Formula & System & Functional & Remark & Result \\
\hline
bare (001) surface of C54-TiSi$_{2}$ & I atom (bonded to Ti of the surface; one of 4 alike) of reacted SiI4 (split into Si (on Si and Ti) and 4 × I (on Ti)), adsorption density 0.64 nm⁻² & r2SCAN ΔSCF on r2SCAN+rVV10 geometries & its lab check passed, but had no case like this; the thin slab distorts; the surface is metastable, as it has a lower form; other products may be lower & core-level I 3d5/2 binding energy (from the Fermi level, calibrated to one measured line) 618.74 eV \\
bare InP(110) & I atom (bonded to In of the surface) of reacted SiH2I2 (split into H2ISi (on In and P) and I (on In)), coverage 0.68 per nm² & HSE06 ΔSCF on r2SCAN+rVV10 geometries & its lab check passed, but had no case like this; other products may be lower & core-level I 3d5/2 binding energy (from the vacuum level of the adsorbate-free surface, calibrated to one measured line) 623.76 eV \\
uncovered (111) face of rhodium & I atom (bonded to H, and to 3 Rh of the surface) of intact adsorbed HI, adsorption density 1.01 nm⁻² & RPBE ΔSCF on r2SCAN+rVV10 geometries & its lab check passed, but had no case like this; at best metastable, as a reacted form is lower & core-level I 3d5/2 binding energy (from the Fermi level, calibrated to one measured line) 620.78 eV \\
bare Ta(110) & I atom (bonded to 4 Ta of the surface; one of 2 alike) of reacted SiH2I2 (split into SiH (on Ta), H (on Ta) and 2 × I (on Ta)), coverage 0.81 per nm² & r2SCAN ΔSCF on r2SCAN+rVV10 geometries & its lab check passed, but had no case like this; other products may be lower & core-level I 3d5/2 binding energy (from the Fermi level, calibrated to one measured line) 620.43 eV \\